FrOsF6 in R-3m, +1% (10-10) biaxial strain by r2SCAN meta-GGA (remark: without LO-TO splitting) -> top optical phonon 675 cm-1
In2MnCdF6 in Fm-3m by HSE06 hybrid DFT (remark: not the ground state; without LO-TO splitting) -> top optical phonon 470 cm-1
Pd3Cu5 in Cmmm, uniaxial [001] strain of +1.6% by r2SCAN meta-GGA (remark: without LO-TO splitting) -> top optical phonon 242 cm-1
KMgCuSe2 in P2/c, at 2 GPa by r2SCAN meta-GGA (remark: without LO-TO splitting) -> top optical phonon 367 cm-1
BeZn2S3 in Imm2 by r2SCAN meta-GGA (remark: without LO-TO splitting) -> top optical phonon 535 cm-1
HfTiMoCu in F-43m by HSE06 hybrid DFT (remark: without LO-TO splitting) -> top optical phonon 237 cm-1
Sr2PtAl in R3m, uniaxial [11-20] strain of -1% by GGA-PBEsol (remark: without LO-TO splitting) -> top optical phonon 307 cm-1
K2PtS2 in Cmc21 by GGA-PBEsol (remark: without LO-TO splitting) -> top optical phonon 352 cm-1
MgO2 in Pa-3, -1% (001) biaxial strain by PBEsol+D3(BJ) (remark: without LO-TO splitting) -> top optical phonon 922 cm-1
white tin (Sn), uniaxial [001] strain of +0.5% by HSE06 hybrid DFT (remark: without LO-TO splitting) -> top optical phonon 128 cm-1; vs expt.: Sn (β-Sn, I41/amd): highest zone-centre phonon 126.6 cm⁻¹ (Γ5 mode, zero-pressure value of fit to pressure data, Raman spectroscopy)
B19 TiAu martensite, -1% (100) biaxial strain by PET-OMat-S (machine-learned potential) (remark: without LO-TO splitting) -> top optical phonon 203 cm-1
Mg4YSc3Ir2 in Amm2, -0.75% (010) biaxial strain by PET-OMAD-S (machine-learned potential) (remark: without LO-TO splitting) -> top optical phonon 261 cm-1
GdPdZn2Al in Imm2 by HSEsol (remark: without LO-TO splitting) -> top optical phonon 274 cm-1
beta-Y2Si2O7 by r2SCAN+D3(BJ) (remark: without LO-TO splitting) -> top optical phonon 1087 cm-1
Cs2KCuF6 double perovskite by GGA-PBEsol (remark: without LO-TO splitting) -> top optical phonon 472 cm-1
BaAu3Ga2 in P6/mmm, in the unit cell of BaPd3Ga2 by HSE06 hybrid DFT (remark: without LO-TO splitting) -> top optical phonon 224 cm-1
BaTiP2 in R-3m by vdW-DF-C09 (remark: without LO-TO splitting) -> top optical phonon 309 cm-1
LaTi2AlC in P4/mmm by r2SCAN meta-GGA (remark: doubtful: the cells may be in different spin or electronic states, so their differences needn't come from the stated change; without LO-TO splitting) -> top optical phonon 548 cm-1
PdAu2In4 in R-3m by r2SCAN meta-GGA (remark: without LO-TO splitting) -> top optical phonon 176 cm-1
MgPb3Sn2Te6 in C2/m by GGA-PBEsol (remark: without LO-TO splitting) -> top optical phonon 172 cm-1
monoclinic Ga2O3, +3% (010) biaxial strain by GGA-PBEsol (remark: without LO-TO splitting) -> top optical phonon 682 cm-1; vs expt.: unstrained Ga2O3 (β, C2/m): highest zone-centre phonon 763 cm⁻¹ (298 K, Ag(10), highest Raman-active mode)
Sn2Si3C4Ge in R3m, at 3 GPa by r2SCAN meta-GGA (remark: without LO-TO splitting) -> top optical phonon 829 cm-1
Li3BN2 in P42/mnm, 5 GPa by DFT-LDA (remark: without LO-TO splitting) -> top optical phonon 1772 cm-1
Sc3AlN in P63/mmc by GGA-PBEsol (remark: without LO-TO splitting) -> top optical phonon 704 cm-1